Calculated properties

Sc$_3$VO$_6$ (R3); DFT (r2SCAN); ΔH$_f$: -3.52 eV atom⁻¹
Sc$_2$NiAs (Amm2); MACE-MPA-0 (machine-learned potential); ΔH$_f$: -0.91 eV atom⁻¹
HfZrTiSe6 (P312); PET-OMAD-S (machine-learned potential) (remark: doubtful: it includes the strain energy of another functional's geometry); ΔH$_f$: -1.25 eV atom⁻¹
Ba$_2$Sb$_2$O$_7$ (Cmcm); DFT (PBEsol); ΔH$_f$: -2.09 eV atom⁻¹
Li$_3$Tl$_2$Br$_5$ (C2/m); hybrid DFT (HSE06); ΔH$_f$: -1.41 eV atom⁻¹
ZrOTe (P4/nmm), 2D slab, layer number N = 1; r2SCAN+D3(BJ); ΔH$_f$: -2.34 eV atom⁻¹
PtCu$_4$Ni$_2$ (P-1); N12 (remark: doubtful: it includes the strain energy of another functional's geometry); ΔH$_f$: -0.07 eV atom⁻¹
MoSSe (Pmma), 2D slab, layer number N = 1; r2SCAN+rVV10 (remark: doubtful: it includes the strain energy of another functional's geometry); ΔH$_f$: -0.83 eV atom⁻¹
Zr$_8$C$_4$N (R-3m); hybrid DFT (HSE06); ΔH$_f$: -1.02 eV atom⁻¹
ScPt$_4$Au (F-43m); SCAN+rVV10; ΔH$_f$: -0.72 eV atom⁻¹
Ni$_4$Cu (I4/m); BEEF-vdW (remark: doubtful: it includes the strain energy of another functional's geometry); ΔH$_f$: 0.05 eV atom⁻¹
SnSi$_3$CGe$_3$ (Amm2); hybrid DFT (HSE06) (remark: doubtful: it includes the strain energy of another functional's geometry); ΔH$_f$: 0.48 eV atom⁻¹
SrAs2Se2S2 (P1); hybrid DFT (HSE06); ΔH$_f$: -0.71 eV atom⁻¹
MgPt2AlGa (Fmm2); PET-MAD-S 1.6 (machine-learned potential); ΔH$_f$: -0.84 eV atom⁻¹
WCoGe (Pnma); DFT (PBEsol); ΔH$_f$: -0.08 eV atom⁻¹
Ti$_2$TaAl$_3$ (Cmmm); hybrid DFT (HSE06) (remark: doubtful: it includes the strain energy of another functional's geometry); ΔH$_f$: -0.41 eV atom⁻¹
AlB$_6$N$_4$P$_3$ (R3m); r2SCAN+rVV10 (remark: doubtful: it includes the strain energy of another functional's geometry); ΔH$_f$: -0.58 eV atom⁻¹
Zr$_3$CoRuSn$_3$ (P-62c); PET-OMat-S (machine-learned potential); ΔH$_f$: -0.47 eV atom⁻¹
MgRuRhSi (F-43m); DFT (LDA) (remark: doubtful: it includes the strain energy of another functional's geometry); ΔH$_f$: -0.61 eV atom⁻¹
SrHN (I4mm); r2SCAN+SOC; ΔH$_f$: -0.80 eV atom⁻¹
NaYSSe (R3m); DFT (r2SCAN); ΔH$_f$: -2.08 eV atom⁻¹
W2Sn2TeS7 (P1); BEEF-vdW (remark: doubtful: it includes the strain energy of another functional's geometry); ΔH$_f$: -0.27 eV atom⁻¹
Nb$_2$Ni$_7$ (C2/m); hybrid DFT (HSE06) (remark: doubtful: it includes the strain energy of another functional's geometry); ΔH$_f$: -0.13 eV atom⁻¹
Na$_3$Ba$_3$AsSb$_2$ (P-62m); MS0; ΔH$_f$: -0.94 eV atom⁻¹